First-principles data

At the r2SCAN+rVV10 level, the (10-12) surface of Na2ReBr6 (space group P-31m) shows a surface energy of 0.16 J/m². According to HSE06, Zn27O26S (space group F-43m, cubic) has a formation enthalpy of -1.49 eV atom⁻¹. According to HSE06, Mg2BiO4 (space group P2221, orthorhombic) has a calculated band gap of 1.38 eV. At the BEEF-vdW, on RPBE's structures level, the (1 0 0) surface of Ta2Ni4O9 (space group Pbcn, orthorhombic) (slab: large) shows an energy of adsorption Ead of hydrogen at the BEEF-vdW level of -0.56 eV, an energy of adsorption Ead of oxygen at the BEEF-vdW level of 1.98 eV and a ΔE_H* − ΔE_O* from BEEF-vdW of -2.54 eV.